First-principles data

compound; symmetry; case; method; result
ordered NiGe0.25Si0.75; P21/m; (100) facet, half a plane of GeSi termination above 2 Si and, on the other side, half a plane of GeSi termination above 4 Ni; r²SCAN; "average surface formation energy 2.17 J m⁻²; isotropic part of the mean tensile surface stress 2.7 N/m"
CuInGeSe4; I-4; point defect F_Se; HSE; "transition level ε(1+/1-) measured from the VBM 1.10 eV; transition level ε(1+/1-) measured down from the CBM 0.64 eV"